* InAlO3 [R3c], +1.5% biaxial strain in the (0001) plane: PBE ε_zz (z normal to the (0001) plane) -0.987 %
* hexagonal potassium yttrium molybdenum oxide KYMo2O6 [P-6m2]: PBE (remark: doubtful) density of states within about 0.2 eV of the Fermi energy 0.164 states/eV per atom, spin polarization near E_F 81.99 %
* orthorhombic rubidium manganese copper fluoride Rb4MnCu3F12 [Amm2]: PBE+U a 4.193 Å, unit-cell parameter b 8.370 Å, cell length c 16.76 Å
* trigonal tin hafnium oxide SnHf3O8 [P3m1], biaxial ε_∥ = -1%, (10-10) plane: HSE06@PBE computed band gap 5.56 eV
* tetragonal strontium aluminum hafnium oxide SrAl2HfO6 [P4/mmm], under an applied pressure of 10 GPa: PBEsol relative volume change -4.298 %
* monoclinic ordered Hf0.5Zr0.5O2 [Pc], -0.8% strain applied along the [001] axis: PBEsol mean atomic volume 11.1 Å³ per atom
* trigonal Fe-Pd-Pt compound Fe2PdPt [P3m1]: PET-OMat-S (machine-learned potential) mean atomic volume 14.0 Å³ per atom
* orthorhombic ordered Si0.5Ge0.5 [Pmm2]: PBE K_0 75 GPa
* Ta2Nb4CN2 [C2], +1% uniaxial strain along [001]: PBEsol mean atomic volume 13.5 Å³ per atom
* orthorhombic Ti-Mo compound TiMo [Cmmm]: LDA mean atomic volume 15.1 Å³ per atom
* trigonal ordered Ga0.5Al0.5N [P3m1], biaxial ε_∥ = -1.2%, (0001) plane: PBE m_e* 0.24 mₑ
* trigonal ordered CdSe0.5Te0.5 [P3m1], biaxial ε_∥ = +1.5%, (0001) plane: bond-order (force field) (remark: without LO-TO splitting) top zone-centre optical mode 211 1/cm